crystal	symmetry	system	method	remark	⁶⁹Ga isotropic hyperfine coupling [MHz]	anisotropic part (A∥ − a_iso)/2 of the ⁶⁹Ga hyperfine interaction [MHz]
ZB GaAs	-	Cr on the Ga site (CrGa), charge -1, spin 2, about Cs symmetry, nucleus: Ga with 4 As at 2.44 to 2.47 Å, 3.99 Å from the atom with the most spin, mean of 4 alike	HSE06 hybrid DFT	the isotropic part lacks core polarization	20.7	0.53
wurtzite GaN	-	Si–Li defect pair (SiGa–LiGa), charge +1, spin 1, about C1 symmetry, nucleus: Ga with 4 N at 1.92 to 1.95 Å, 1.95 Å from the atom with the most spin	PBEsol on HSE06 geometries	the isotropic part lacks core polarization	-36.3	1.10
beta-Ga2O3	C2/m, No. 12	Mg–In defect pair (MgGa–InGa), charge +1, spin 1, on the Ga site with 6 O at a mean 2.00 Å and the Ga site with 6 O at a mean 2.00 Å, about C1 symmetry, nucleus: Ga with 6 O at 1.93 to 2.10 Å, 4.93 Å from the atom with the most spin	r2SCAN on HSE06 geometries	the isotropic part lacks core polarization; in a test radical the isotropic part was over 25% off the all-electron value	-21.3	0.29
zincblende GaP	-	vacancy–N defect pair (VGa–NP), charge -2, spin 1/2, about C1 symmetry, nucleus: Ga with 4 P at 2.37 to 2.41 Å, 5.58 Å from the atom with the most spin	PBEsol on HSE06 geometries	the isotropic part lacks core polarization	43.9	7.80
monoclinic ZrO2	P21/c, No. 14	Ge–Ga defect pair (GeZr–GaZr), charge 0, spin 1/2, about C1 symmetry, nucleus: Ga with 4 O at 1.89 to 1.94 Å, part of the defect, 2.46 Å from the atom with the most spin	PBEsol on HSE06 geometries	a lower, rearranged state exists; the isotropic part lacks core polarization	-55.7	-0.93
4H-SiC	-	Sc–Ga defect pair (ScSi–GaSi), 4H polytype, charge -1, spin 1/2, on the hexagonal site of Si and the quasi-cubic site of Si, about Cs symmetry, nucleus: Ga with 4 C at 1.98 to 2.00 Å, part of the defect, 2.0 Å from the atom with the most spin	PBEsol on HSE06 geometries	the isotropic part lacks core polarization	-56.4	3.85
InGaZnO4	P2/m, No. 10	vanadium on the Ga site, Ga and Zn ordered in rows, charge 0, spin 1, about Cs symmetry, nucleus: Ga with 5 O at 1.87 to 2.15 Å, 3.09 Å from the atom with the most spin	HSE06 hybrid DFT	the isotropic part lacks core polarization	47.5	1.19